1. isolated S⁰–Au⁰ atom pair, lowest unrestricted SCF solution located: scalar-relativistic r²SCAN 2M_S at R = 1.3 Å 1, 2M_S at R = 1.4 Å 1, 2M_S at R = 1.5 Å 1, 2M_S at R = 1.6 Å 1, 2M_S at R = 1.8 Å 1, 2M_S at R = 2 Å 1
2. monoclinic ZrO$_{2}$, Ge substituting for Zr, charge +1, spin 1/2, about C1 symmetry, nucleus: O with 3 Zr at 2.06 to 2.15 Å, 2.62 Å from the atom with the most spin: DD-PBE0 on HSE06 geometries ¹⁷O Fermi contact term -10.4 MHz, anisotropic ¹⁷O hyperfine coupling constant b (A∥ = a + 2b) -13.2 MHz, ¹⁷O NQCC -0.78 MHz, integrated spin magnetization in the atom's Voronoi volume 0.077 electrons
3. amorphous oxide of Ga and Zn in the atomic ratio 1:2, O atom (bonded to 4 Zn; 2.88 Å from the defect) at an O vacancy holding one H (charge -1; as H on metal; the missing O was bonded to 4 Zn; nearest metals Zn at 1.6 Å, Zn at 1.8 Å, Zn at 1.9 Å, Zn at 2.1 Å and Zn at 2.9 Å): HSE06 on r²SCAN geometries (remark: such values missed their lab check; a learned potential made the glass; it may ionize in a larger cell; metals trap two of the electrons, and in HSE06 such forms are almost never as stable as charge +1) oxygen-17 quadrupolar coupling C_Q 2.10 MHz
4. amorphous Si3N4 with 4.3 NH2 and 4.3 NH per nm², reaction N-H* + RuCpEt(CO)2 → N-RuEt(CO)2* + CpH (RuCpEt(CO)2 = dicarbonyl(cyclopentadienyl)(ethyl)ruthenium), 1.16 nm² cell, gas at 10 Pa: transition-state theory on HSE06-D3(BJ)//r²SCAN+rVV10 (remark: r2SCAN+rVV10 missed its lab check on sticking probabilities; a higher saddle may lie on the way; its edge-sharing tetrahedra may be unusually reactive; one patch of a glass that a learned potential made; the slab has a lower form) log10 of the site-normalised net rate (s⁻¹) at 150 °C, parallel reactions not considered -10.7, log10 of the site-normalised net rate (s⁻¹) at 250 °C, parallel reactions not considered -9.0, log10 of the site-normalised net rate (s⁻¹) at 350 °C, parallel reactions not considered -7.8, log10 of the site-normalised net rate (s⁻¹) at 450 °C, parallel reactions not considered -6.9
5. interstitial O near the interface of HfO2/SiO2 on Si(110), 0.7 Å into the amorphous SiO2 from interface 3, the second interface of SiO2 with HfO2, bonded to 1 Hf + 1 O at charge 0, bonded to 3 Hf at charge -2: HISS (remark: one site in one model; one charge is only metastable; a lower state of another sort isn't counted; the defect moves or rebonds away from this site; its depth differs with its charge; the same calculation in HSE06 missed its lab check) E(0/-2) − E$_{V}$, with E$_{V}$ of Si -1.19 eV, E(-1/-2) − E$_{V}$, with E$_{V}$ of Si -1.36 eV
6. amorphous In-Zn oxide (In:Zn = 1:2), Zn atom (bonded to 5 O at 2.00 to 2.33 Å), defect-free, quenched sample 1: HSE06 on r²SCAN geometries (remark: such values missed their lab check; a learned potential made the glass) electric quadrupole interaction constant C_Q(⁶⁷Zn) 22.2 MHz
7. gas-phase dissociation PGMEA⁺ (rearranged) → CH3OCH2CHCH3 + OAc⁺ (rearranged), parent molecule: 1-methoxy-2-propyl acetate: ωB97M-V//ωB97X-D3(BJ) (remark: not checked against measurements) D(0 K) 3.18 eV
8. Al_i diffusion along the Σ3 (112)[1$\bar{1}$0] symmetric tilt boundary in NiAl (CsCl type): r²SCAN (remark: not checked against measurements; a path might leave an antisite behind) migration energy along [11$\bar{1}$] 1.01 eV
9. InGaZnO$_{4}$ (amorphous, bare surface), N atom (bonded to 2 C and Sn, and to In of the surface) of intact adsorbed Sn(NMe2)4, surface concentration Γ = 0.86 nm⁻²: PBEsol ΔSCF on r²SCAN+rVV10 geometries (remark: its lab check passed, but had no case like this; one small patch, and a learned potential made the glass) N 1s binding energy (referenced to the vacuum level of the adsorbate-free surface, calibrated to one measured line) 404.08 eV
10. SiO$_{2}$/Si(001) interface with a nearby oxygen vacancy, 0.0 Å into the Si from interface 1, total charge 0, reaction: Si-Si + HF → Si-F + H-Si: r²SCAN (remark: one path at one site in one model; an end point may not be fully relaxed; the path dips below its end; not checked against measurements) final-state energy relative to the isolated neutral site and gas-phase HF -0.28 eV
11. N dangling bond bonded to three Ga in the Al$_{2}$O$_{3}$/Al$_{0.25}$Ga$_{0.75}$N(0001) interfacial region, 1.0 Å into the Al0.25Ga0.75N from interface 2, the N face, (000-1), of Al0.25Ga0.75N against Al2O3, total charge 0, reaction: N• + H2 → N-H + H: RPBE (remark: one path at one site in one model; not checked against measurements) relative energy of the final state (zero: separated neutral dangling bond and H$_{2}$ gas molecule) 0.40 eV, reaction energy from isolated reactants to isolated products -0.01 eV
12. pair of Pt(111) electrodes separated by amorphous HfO$_{2}$, O atom (bonded to 4 Hf at 2.12 to 2.25 Å; 5.2 Å into the amorphous HfO2 from the electrode's outer plane) in a stack: r²SCAN ΔSCF (remark: atoms' shifts narrowly missed their lab check; one small model of the interface; the stack has a lower, rebuilt form; the oxide's binding energies are probably too high) binding energy of the oxygen 1s core level from the Fermi energy, calibrated using one experimental line 529.34 eV
13. amorphous phase of In-Ga-Zn-O with 1:3:6 cation stoichiometry, O atom (bonded to 4 Zn; 2.97 Å from the defect) at interstitial H (charge +1; as a hydroxyl; nearest metals Zn at 2.4 Å, Zn at 2.5 Å, Zn at 2.5 Å, Zn at 2.6 Å and Ga at 2.8 Å): HSE06 on r²SCAN geometries (remark: such values missed their lab check; a learned potential made the glass; the sign means little, as η is near 1) oxygen-17 quadrupolar coupling C_Q 2.23 MHz
14. CH$_{3}$ adlayer on Al-terminated RuAl(100), slab area 1.07 × 10⁻¹⁴ cm² per cell: r²SCAN+rVV10//rev-vdW-DF2 (remark: not checked against measurements) integral adsorption energy per adsorbate at 0.9 nm⁻² (negative if bound) -2.12 eV, integral adsorption energy per adsorbate at 2.8 nm⁻² (negative if bound) -2.10 eV, integral adsorption energy per adsorbate at 5.6 nm⁻² (negative if bound) -2.07 eV, integral adsorption energy per adsorbate at 6.5 nm⁻² (negative if bound) -2.03 eV, integral adsorption energy per adsorbate at 7.4 nm⁻² (negative if bound) -1.98 eV, integral adsorption energy per adsorbate at 8.4 nm⁻² (negative if bound) -1.91 eV
15. cubic diamond (C), substitutional Ge, charge state q = 0: PBEsol (partly with r²SCAN force constants) + T-matrix (remark: not checked against measurements) resonance frequency for phonon scattering 8.5 THz
16. organosilicate glass (SiCOH) with one methyl group to each Si (modelled as Si22C22O33H66), one Ar atom, at one cell's bottleneck, centred 1.78 Å from the nearest atom of the undisturbed glass, closest contact Ar to H 2.56 Å: r²SCAN on r²SCAN+rVV10 geometries (remark: not checked against measurements; the glass is a bond-switching model) gas permeation barrier, taken as the maximum insertion energy along the easiest path through the glass with respect to the free gas 0.66 eV, diffusion barrier (highest point on the lowest-barrier path through the glass, relative to the lowest-energy site) 0.63 eV
17. *SiH$_{2}$F$_{2}$ → *SiHF$_{2}$ + *H on t-WSi$_{2}$(112) (tetragonal phase, Si-terminated): rev-vdW-DF2 (remark: not checked against measurements) Δ$_{r}$E for separately adsorbed species -1.11 eV
18. diamond cubic Si in Fd$\bar{3}$m, #227, substitutional Rh, charge 0, spin 1/2, about C3v symmetry, nucleus: Si with 4 Si at 2.34 to 2.35 Å, 2.34 Å from the atom with the most spin, mean of 3 alike: HSE06 (remark: sensitive to the k-mesh) integrated spin magnetization in the atom's Voronoi volume 0.015 electrons, atomic p spin population ρ$_{p}$ (PAW sphere) -0.002 electrons, N$_{d}$↑ − N$_{d}$↓ in the atom's PAW sphere 0.004 electrons
19. the reaction SiC* → C* + Si* on Al/Ir-terminated IrAl(110): RPBE//rev-vdW-DF2 activation energy from the adsorbed reactant 0.62 eV
20. NO adsorbed on N/Ti-terminated TiN(100): rev-vdW-DF2 (remark: this method missed its lab check on binding energies) harmonic-oscillator adsorption free energy at 10 Pa, 200 °C -0.66 eV, harmonic-oscillator adsorption free energy at 10 Pa, 300 °C -0.40 eV, harmonic-oscillator adsorption free energy at 10 Pa, 400 °C -0.15 eV
21. free-standing HfO$_{2}$ slab (parent phase: tetragonal P42/nmc, orientation: (101), cation layers: 6), indexed on a 3.6 × 3.6 × 5.2 Å cell, 1×2 cell, bare, doped with 2 Y for Hf and 1 O vacancy per 89 Å² cell, dopants in the second cation layer: r²SCAN on r²SCAN+rVV10 geometries (remark: the same calculation in r2SCAN+rVV10 missed its lab check; the doped film is only metastable; the doped film is only metastable with the dopants in the middle) Y seg. energy vs. mid-slab position (favourable when negative) -0.555 eV per Y
22. CH$_{3}$C(CH$_{3}$)OH on the (0001) surface of cobalt: optB88-vdW//rev-vdW-DF2 (remark: the same calculation in rev-vdW-DF2 missed its lab check) ΔE$_{f}$ (vs. CH$_{4}$(g), H$_{2}$O(g), H$_{2}$(g)) 2.16 eV
23. dissociative electron ionisation of an isolated PHBr molecule giving neutral PBr, H⁺ and 2 outgoing electrons: B2GP-PLYP-D3(BJ)//ωB97X-D3(BJ) (remark: not checked against measurements) thermochemical onset at 0 K 16.54 eV
24. step *Ru(acac)3 → *Ru(CH$_{3}$C(O)CHC(CH$_{2}$)O)(acac)2 + *H on the (0001) facet of ruthenium, acac: acetylacetonate: RPBE//rev-vdW-DF2 (remark: this method puts whole depositions too far uphill; an adsorbed state has a lower form, perhaps behind a barrier; close to its periodic image, so may depend on the cell's size) Δ$_{r}$E for separately adsorbed species -0.43 eV
25. gas-phase reaction Mo(cyclo[CH2CHCHCHCHCHCH])(CO)2 + HOSiH2OSiH2OH → MoH(cyclo[CH2CHCHCHCHCHCH])(OSiH2OSiH2OH)(CO)2, second reactant: a molecular model of a pair of neighbouring silanols; surface modeled: silica: ωB97X-D3(BJ) (remark: a species has a lower, rearranged form) Δ$_{r}$S(298 K, 1 bar) -201.0 J/(mol K), ZPE contribution to the enthalpy of reaction -0.1 kJ/mol
26. α-quartz SiO$_{2}$ in P3$_{2}$21, #154, B-Na pair (B$_{Si}$–Na$_{i}$), charge 0, C1 symmetry, local vibrational mode: the 3rd highest of 3, in a phonon gap: r²SCAN (remark: may lie within the host's longitudinal optical band) angle between the c axis and the displacement of the defect B atom 66 degrees
27. Mo in Im$\bar{3}$m, #229, free-standing [111] NW (diameter 0.6 nm), periodic cell containing 5 atoms: RPBE on rescaled r²SCAN geometries density of states at the Fermi level 0.877 states/(eV atom)
28. amorphous Al$_{2}$O$_{3}$ with 7.2 OH groups/nm², surface Al atom (bonded to 5 O, and to F of the adsorbate; 1.8 Å below the adsorbate-free surface's top heavy atom) beside intact adsorbed SF4, surface concentration Γ = 0.90 nm⁻²: HSE06 ΔSCF on r²SCAN+rVV10 geometries (remark: its lab check passed, but had no case like this; one small patch, and a learned potential made the glass; the surface is metastable, as it has a lower form; partly dissociated, with a bond stretched by over 18%; at best metastable, as a reacted form is lower) Al 2p3/2 BE shift from the substrate signal 0.87 eV
29. F on O's site in amorphous In-Ga-Zn oxide (In:Ga:Zn = 1:1:4), at an O site originally bonded to Zn at 1.99 Å, Zn at 2.03 Å, Zn at 2.04 Å, Zn at 2.09 Å, Fermi level at the conduction band minimum, against ½F2 and ½O2: r²SCAN (remark: a learned potential made the glass; not checked against measurements; one site in one model; in a larger cell the conduction band may take its electrons) E$_{f}$ (q = -1) 0.70 eV
30. Pca2_1 HfO$_{2}$:Sn with 6.25% Sn on the cation sublattice and 3.12% uncompensated O vacancies on the O sublattice, σ = 0, Hf$_{30}$Sn$_{2}$O$_{62}$ SQS (one configuration), monodomain, direction 1 = longest axis, direction 3 = +P defined from the fluorite structure: GGA-PBEsol (remark: not checked against measurements) stress-form piezoelectric constant (e33) -1.21 C/m2, stress-form piezoelectric constant (e31) -1.66 C/m2, stress-form piezoelectric constant (e32) -1.58 C/m2, stress-form piezoelectric constant (e15) -0.30 C/m2, stress-form piezoelectric constant (e24) 0.59 C/m2
31. Mo(NH)Br$_{2}$* → MoNBr$_{2}$* + H* on the Mo/N-terminated β-Mo$_{2}$N(001) surface: r²SCAN+rVV10//rev-vdW-DF2 (remark: the same calculation in rev-vdW-DF2 missed its lab check; a lower path, on which other bonds change too, may exist) activation energy from the adsorbed reactant 1.34 eV
32. monoclinic HfO2 in P21/c, Pd on Hf's site, net spin 1 μB at charge +1 and 0 μB at charge 0: HISS (remark: such values missed their lab check) energy released on relaxing charge state +1 from the equilibrium geometry of charge state 0 to its own 1.17 eV, S$_{HR}$ in charge state +1, from the geometry of charge state 0 39, effective phonon energy at charge +1, +1/0 configuration coordinate 25 meV, energy released on relaxing charge state 0 from the equilibrium geometry of charge state +1 to its own 1.15 eV, S$_{HR}$ in charge state 0, from the geometry of charge state +1 36, effective phonon energy at charge 0, +1/0 configuration coordinate 27 meV